rock-salt ZnO [Fm-3m], -1.5% uniaxial strain along [111] | HSEsol | computed direct band gap: 3.813 eV; vs observed: unstrained ZnO (P63mc): band gap 3.2 eV (bulk)
ordered CuBS<sub>0.5</sub>Se<sub>1.5</sub> [Pc] | MACE-MPA-0+D3(BJ) (machine-learned potential) | shear modulus (VRH average): 37.38 GPa | Hill Young's modulus E<sub>H</sub>: 99.97 GPa | largest normal-mode wavenumber at the simulation cell's Brillouin-zone center: 556.9 cm^-1 | energy relative to the C2 ordering with 50% unlike pairs: 3.960 meV per atom | Poisson's ratio from the Hill-averaged bulk and shear moduli: 0.337 | aggregate compressional wave velocity V<sub>P</sub>: 5.329 km s⁻¹
Ac<sub>2</sub>O<sub>3</sub> (actinium oxide) [P-3m1], -3% (0001) biaxial strain, out-of-plane dimension fixed | PBEsol | electron effective mass m*: 0.85 m_0
Ti-Ga compound Ti<sub>5</sub>Ga<sub>3</sub> [Cmmm] | r2SCAN | ΔE<sub>f</sub>: -0.44 eV atom⁻¹
Ta-Cr compound Ta<sub>5</sub>Cr<sub>2</sub> [R-3m] | HSE06 | computed band gap: 0.00 eV
MgLa<sub>2</sub>CrO<sub>6</sub> (magnesium lanthanum chromium oxide) [R-3], (0001) biaxial strain, ε = +0.8% | WC | D(E) averaged from about 0.2 eV below to about 0.2 eV above E<sub>F</sub>: 0.533 states/eV per atom | spin polarization P close to the Fermi level: 100 % | largest atomic spin magnetic moment: 1.739 μB
CB<sub>4</sub>Cl<sub>6</sub>O [R3m], under 1.5 GPa pressure | DD-r2SCANH | computed direct band gap: 7.168 eV
ZrPd<sub>2</sub>O<sub>6</sub> (zirconium palladium oxide) [P-31m] | LDA | bulk modulus K: 230 GPa
ordered CsAlSe<sub>1.5</sub>S<sub>0.5</sub> [Pm] | PBEsol | average distance from the Cs site to its 12 nearest neighbors: 3.918 Å
Ti-Ta-Cu-Pt compound TiTaCu<sub>5</sub>Pt [Pmm2] | r2SCAN | Debye characteristic temperature from elastic data: 280.9 K
CoPd2Cu4 [R3m] | MACE-MPA-0 (machine-learned potential) | cell volume per atom: 13.1 Å³ per atom
AlB<sub>4</sub>As<sub>5</sub> [Imm2] | HSE06 | computed band gap: 1.21 eV
Mg2Al2Se5 [P-3m1], at 1 GPa | GLLB-SC | harmonic average of the effective mass of holes over crystal directions: 0.733 m_0
V-Au compound VAu [P4/mmm], +3% [001] uniaxial strain, lateral dimensions fixed | OFR2 | computed band gap: 0.00 eV
Sr<sub>3</sub>RuFe<sub>2</sub>S<sub>9</sub> (strontium ruthenium iron sulfide) [P-3m1] | PBEsol | D(E) averaged from about 0.4 eV below to about 0.4 eV above E<sub>F</sub>: 0.869 states/eV per atom | spin polarization P close to the Fermi level: -12.37 % | largest atomic spin magnetic moment: 2.415 μB
Sr<sub>2</sub>SiS<sub>4</sub> [P2<sub>1</sub>/m] | optB88-vdW | ΔE<sub>f</sub>: -1.91 eV atom⁻¹
ordered Sc<sub>0.2</sub>In<sub>0.4</sub>Ga<sub>0.4</sub>N [Imm2] | PBEsol | electron effective mass m*: 0.14 m_0
Cs<sub>2</sub>KTiF<sub>6</sub> (cesium potassium titanium fluoride) [Fm-3m] | vdW-DF-cx | D(E) averaged from about 0.2 eV below to about 0.2 eV above E<sub>F</sub>: 0.823 states/eV per atom | spin polarization P close to the Fermi level: 100 % | largest atomic spin magnetic moment: 0.886 μB
Mn-Pd compound MnPd<sub>11</sub> [Immm] | PET-OMat-S (machine-learned potential) (remark: not the ground state) | cell volume per atom: 15.2 Å³ per atom
Rb2VF4 [I4/mmm], spins up-up-down | HSE06 | largest atomic spin magnetic moment: 2.703 μB | energy relative to the ferromagnetically initialized solution: -16.10 meV per V atom
Rh-Co-Pt compound RhCo<sub>6</sub>Pt [P4/mmm], -4.5% (100) biaxial strain, out-of-plane dimension fixed | r2SCAN | D(E) averaged from about 0.2 eV below to about 0.2 eV above E<sub>F</sub>: 0.839 states/eV per atom | spin polarization P close to the Fermi level: -63.58 % | largest atomic spin magnetic moment: 1.934 μB
Zr2NbWN4 [C2/m] | LDA | D(E) averaged from about 0.2 eV below to about 0.2 eV above E<sub>F</sub>: 0.326 states/eV per atom
ordered Hf<sub>0.8</sub>Ti<sub>0.2</sub>C [R-3m] | PBEsol | D(E) averaged from about 0.2 eV below to about 0.2 eV above E<sub>F</sub>: 0.152 states/eV per atom
La-Co-Rh-Pt compound LaCoRhPt<sub>3</sub> [Imma] | r2SCAN+rVV10 (remark: not the ground state) | magnetization M: 0.45 μB/atom